DFT results

crystal; space group; lab value; theory; enthalpy of formation [eV per atom]
HgTeSe2; P21; -; HSE06+D3; -0.10
KNi2Ga9; P6/mmm; -; DFT (r2SCAN); -0.24
BaSrMn2O6; P63/mmc; -; r2SCAN+U; -2.54
monoclinic ZrNbO4; C2/m; -; r2SCANh; -3.18
tetragonal Mo9NiSi6; I-42m; -; r2SCAN+rVV10; -0.39
tetragonal CdIn2GeAs4; I-42m; -; r2SCAN+rVV10; -0.24
tetragonal Ca2PbSnTe4; I-4m2; -; r2SCAN+rVV10; -1.14
Rh2WO6; P42/mnm; -; hybrid DFT (HSE06); -1.44
tetragonal La5Sb4S; I4/m; -; r2SCAN+rVV10; -1.69
monoclinic AgIn2AsTe2; Cc; -; r2SCAN+rVV10; -0.31
hexagonal Ti3Ir2In3; P-62m; -; DFT (r2SCAN); -0.62
orthorhombic SrGa2Se2S2; Fddd; -; r2SCAN+rVV10; -1.31
rhombohedral Ba4HfO6; R-3c; -; DFT (r2SCAN); -3.12
monoclinic Ba2Zn3F10; C2/m; -; DFT (r2SCAN); -3.25
hexagonal GeNb3S6; P6_3/mcm; -; DFT (r2SCAN); -1.12
hexagonal BaSn3O4; P-62c; -; DFT (r2SCAN); -1.86
3R-niobium(IV) selenide; -; -; rev-vdW-DF2; -0.87
rhombohedral ScWN3; R3c; -; DFT (r2SCAN); -1.10
cubic Y6In2O; Fm-3m; -; DFT (r2SCAN); -0.99
monoclinic TmYO3; C2; -; DFT (r2SCAN); -3.94
cubic CeMn3Cr4O12; Im-3; -; r2SCAN+U; -2.48
cubic AcGaO3; Pm-3m; -; DFT (r2SCAN); -2.96
tetragonal Sr2AmTiO6; P4/mmm; -; DFT (r2SCAN); -3.13
tetragonal Mg14CdZnO16; I4/mmm; -; hybrid DFT (HSE06); -2.58
Mg3SbN; Pm-3m; -; hybrid DFT (HSE06); -0.69
trigonal Co2Al3; P-3m1; -; DFT (r2SCAN); -0.35
MgCd2(PO4)2; P-1; -; r2SCAN+U; -2.38
tetragonal caesium azide; -; formation enthalpy -9.92 kJ/mol; DFT (r2SCAN); -0.20
Ba5Ga6O14; P21/c; -; DFT (r2SCAN); -2.51
Cr3Si-type V3As; -; -; DFT (r2SCAN); -0.53
cubic MnCo; Pm-3m; -; DFT (r2SCAN); -0.12
tetragonal Tb5Te4; I4/m; -; r2SCAN+rVV10; -1.29